Calculations on atomic bromine adsorbed on the (111) surface of Cu (Fm-3m) (unreconstructed vicinal (332) surface, close-packed B-type steps (triangular microfacet), terrace width 11.7 Å, one Br atom per 7.6 Å of step length) with r2SCAN+rVV10 on rescaled PBEsol geometries (remark: this method missed its lab check) yield an energetic preference for the best step site over the best terrace site (positive for accumulation at steps) of 0.25 eV, a step energy change Δβ per unit length (Br moved from terrace to step) of -33 meV/Å, a log10 enrichment factor of the preferred step site over the preferred terrace site from dilute-limit Boltzmann statistics at 25 °C of 4.2, a log10 enrichment factor of the preferred step site over the preferred terrace site from dilute-limit Boltzmann statistics at 200 °C of 2.7 and a log10 enrichment factor of the preferred step site over the preferred terrace site from dilute-limit Boltzmann statistics at 400 °C of 1.9.

Calculations on atomic chlorine adsorbed on the (111) surface of Co (Fm-3m) (unreconstructed vicinal (332) surface, close-packed B-type steps (triangular microfacet), terrace width 11.3 Å, one Cl atom per 7.3 Å of step length) with r2SCAN+rVV10 on rescaled PBEsol geometries (remark: this method missed its lab check) yield an energetic preference for the best step site over the best terrace site (positive for accumulation at steps) of 0.28 eV, a step energy change Δβ per unit length (Cl moved from terrace to step) of -37 meV/Å, a log10 enrichment factor of the preferred step site over the preferred terrace site from dilute-limit Boltzmann statistics at 25 °C of 4.7, a log10 enrichment factor of the preferred step site over the preferred terrace site from dilute-limit Boltzmann statistics at 200 °C of 3.0 and a log10 enrichment factor of the preferred step site over the preferred terrace site from dilute-limit Boltzmann statistics at 400 °C of 2.1.

Calculations on atomic oxygen adsorbed on the (111) surface of Ir (Fm-3m) (unreconstructed vicinal (332) surface, close-packed B-type steps (triangular microfacet), terrace width 12.5 Å, one O atom per 8.1 Å of step length) with RPBE on rescaled PBEsol geometries (remark: the same calculation in r2SCAN+rVV10 missed its lab check) yield an energetic preference for the best step site over the best terrace site (positive for accumulation at steps) of 0.71 eV, a step energy change Δβ per unit length (O moved from terrace to step) of -86 meV/Å, a log10 enrichment factor of the preferred step site over the preferred terrace site from dilute-limit Boltzmann statistics at 25 °C of 12.1, a log10 enrichment factor of the preferred step site over the preferred terrace site from dilute-limit Boltzmann statistics at 200 °C of 7.6 and a log10 enrichment factor of the preferred step site over the preferred terrace site from dilute-limit Boltzmann statistics at 400 °C of 5.3.